Simulation summary

trigonal Hf1 Mo1 S6 Sn1 (space group P3m1, #156); r²SCAN+rVV10; formation energy per atom -1.01 eV/atom